At the BLYP level, the (010) face of Hf2NiGe2 [C2/m] (3.9 Å film) (remark: doubtful: it includes the strain energy of another functional's geometry) shows a γ_surf of 1.22 J m-2.
According to HISS, the (010) face of AcCN2F [P2_1/m] (6.2 Å film) (remark: doubtful: it includes the strain energy of another functional's geometry) has a γ_surf of 0.74 J m-2.